Calculated properties

cubic lutetium fluoride (space group Pm-3m), neutral vacant F site (Va_F), supercell size: 32 atoms by DFT-HSE06 (remark: doubtful: the result may have an error that comes from the set-up or the analysis) → maximum atom-resolved spin moment 0.043 Bohr magnetons
delafossite silver indium oxide, Hf on the Ag site (Hf_Ag), 1 of 7 replaced by DFT-r2SCAN (remark: doubtful: differences from other cells or methods may come from unequal k-meshes, smearings or other settings) → maximum atom-resolved spin moment 0.115 Bohr magnetons
trigonal tungsten cobalt germanide WCoGe (space group P31m), As on the Ge site (As_Ge) (9-fold site), 1 of 9 replaced by DFT-HSE06 → maximum atom-resolved spin moment 1.618 Bohr magnetons
rhombohedral chromium aluminum fluoride CrAlF6(11-20) slab (space group R-3), 5.0 Å thick film by r2SCAN+rVV10 → maximum atom-resolved spin moment 2.393 Bohr magnetons
monoclinic strontium ruthenium cobalt oxide Sr2RuCoO6 (space group C2/m), neutral vacant Ru site (Va_Ru), supercell size: 40 atoms by DFT-r2SCAN (remark: doubtful: two programs disagree under PBEsol) → maximum atom-resolved spin moment 2.233 Bohr magnetons
orthorhombic vanadium(III) oxyfluoride (space group Pnma) by HISS → maximum atom-resolved spin moment 1.705 Bohr magnetons
rhombohedral magnesium lead manganese oxide Mg2PbMnO6 (space group R3) by DFT-r2SCAN → maximum atom-resolved spin moment 2.808 Bohr magnetons
CmCl3 (space group P63/m), (10-10) surface, 12.7 Å film by DFT-HSE06 → maximum atom-resolved spin moment 6.783 Bohr magnetons
Nd2O2S (space group P-3m1) by DFT-HSE06 → maximum atom-resolved spin moment 2.819 Bohr magnetons
monoclinic CaB2S4 (space group Cc), neutral antisite B on the S sublattice (B_S) (site 2 of 4), supercell size: 42 atoms by DFT-PBEsol (remark: doubtful: the result may have an error that comes from the set-up or the analysis) → maximum atom-resolved spin moment 0.207 Bohr magnetons
SnSi5N8 (space group Pm), B substituting for Si (site 5 of 5), 1 in 10 by DFT-r2SCAN (remark: doubtful) → maximum atom-resolved spin moment 0.501 Bohr magnetons
orthorhombic molybdenum tribromide (space group Pmmn) by rVV10 → maximum atom-resolved spin moment 1.767 Bohr magnetons
orthorhombic cadmium mercury zinc telluride CdHg4Zn3Te8 (space group Cmm2), neutral Hg self-interstitial (Hg_i), supercell size: 32 atoms by DD-r2SCANH → maximum atom-resolved spin moment 0.000 Bohr magnetons
orthorhombic CaMn2NAs (space group Cmcm) by PBEsol+U → maximum atom-resolved spin moment 4.099 Bohr magnetons
tetragonal rubidium sodium holmium fluoride Rb2NaHoF6 (space group I4/m) by PBEsol+SOC (remark: doubtful) → maximum atom-resolved spin moment 3.748 Bohr magnetons, largest magnitude of the atomic orbital moment μL 3.046 Bohr magnetons
ilmenite NiTiO3 (space group R-3) by r2SCAN-L (remark: not the ground state) → maximum atom-resolved spin moment 1.583 Bohr magnetons; vs measured: ordered moment 2.3 μB (for Ni, neutron diffraction)